With r2SCAN ΔSCF on r2SCAN+rVV10 geometries, we obtain for a surface Hf atom (bonded to 3 O and 4 F, and to N of the adsorbate; 2.7 Å below the adsorbate-free surface's top heavy atom) beside intact adsorbed aniline on amorphous HfO2 with 6.7 F per nm² (coverage 0.84 per nm²) (remark: its lab check passed, but had no case like this; one small patch, and a learned potential made the glass; the surface is metastable, as it has a lower form; less sure for a transition metal in a compound) a Hf 4f7/2 core-level shift with respect to the substrate line of 0.77 eV, an initial-state term of ΔEB(Hf 4f7/2) relative to the substrate line of 0.61 eV and a Hf 4f7/2 XPS shift due to final-state effects, measured from the substrate's own peak of 0.16 eV.

With transition-state theory on rev-vdW-DF2//r2SCAN+rVV10, we obtain for Mo(C6H6)2 adsorbed on a full inhibitor layer of acetic acid (bound by AcOH → C2H3O2* + ½ H2; 5.6 per nm²), less one molecule per cell, on TiN(100) (clean surface) (A = 1.78 nm² per cell) (remark: not checked against measurements; a structure isn't fully relaxed; with estimated vibrations) an Arrhenius desorption activation energy of the intact molecule at 250 °C of 0.74 eV, a common logarithm of k_des in s⁻¹ for the molecularly adsorbed species leaving intact at 150 °C of 7.6, a common logarithm of k_des in s⁻¹ for the molecularly adsorbed species leaving intact at 250 °C of 9.3 and a common logarithm of k_des in s⁻¹ for the molecularly adsorbed species leaving intact at 350 °C of 10.4.

Calculations on an O atom (bonded to 3 In and 1 Zn; to 2 In and 1 Zn without the defect; 2.99 Å from the defect) at an O vacancy (charge +2; the missing O was bonded to 1 In, 1 Ga and 2 Zn; nearest metals Zn at 2.1 Å, In at 2.5 Å, Ga at 2.6 Å, Zn at 2.7 Å and Zn at 3.5 Å) in amorphous In-Ga-Zn oxide (In:Ga:Zn = 4:2:3) with r²SCAN (remark: such values missed their lab check; a learned potential made the glass; includes a lasting rearrangement of the glass) yield a ¹⁷O C_Q of 2.47 MHz and a η (EFG) of 0.30.

With PBE0-D3(BJ)//ωB97X-D3(BJ), we obtain for the gas-phase oxidative addition of H₂ to CuI to form CuH₂I (remark: the same calculation in ωB97M-V missed its lab check on activation energies) a transition-state enthalpy relative to the separated reactants at 298 K for the triplet pathway of 291.8 kJ mol⁻¹.

Calculations on c-C(CH₃)(O)CHCHCHCH/Ru(0001) with rev-vdW-DF2 yield a closest O(ads)–Ru(surf) contact of 1.96 Å, a closest C(ads)–Ru(surf) contact of 2.15 Å, a maximum C–C bond distance in the adsorbate of 1.54 Å and a C-O bond length of the adsorbed species of 1.41 Å.

Calculations on the etch step *AgCl + *Cl → AgCl2(g) (the Ag is an adatom, and takes Cl from the terrace) on Cl-covered Ag(111) (0.9 Cl atoms per nm² on the terrace) (surface area of 1.15 nm² per cell) with rev-vdW-DF2//r2SCAN+rVV10 (remark: not checked against measurements; its electronic state is in doubt; the open-shell product is less sure; the saddle may be that of another motion) yield a maximum energy climb along the path through desorption, from any state to a later one of 3.06 eV.

With r2SCAN+rVV10, we obtain for the clean (110) surface of rutile-phase TiO₂ following HBr adsorption to a coverage of 0.9 molecules/nm² (surface area of 1.15 nm² per cell) (remark: from a provisional projection; sensitive to the slab's thickness) a pre-modification mean ICOHP of the back bonds to Ti that survive, at surface O that becomes bonded to 1 added H of -6.06 eV and a mean ICOHP of remaining oxygen–titanium back bonds after the modification at surface O attached to 1 added H of -3.65 eV.

With HSE06, we obtain for Se on O's site in InGaZnO4 [P2/m] (with its cations ordered, on the O site with 2 Ga + 2 Zn neighbours at a mean 2.03 Å, net spin 0 μB at charge +2 and 1 μB at charge +1) (remark: one charge is never the lowest (negative U)) a double donor level (2+/+) above Ev of 1.38 eV and a double donor level (2+/+) below Ec of 1.63 eV.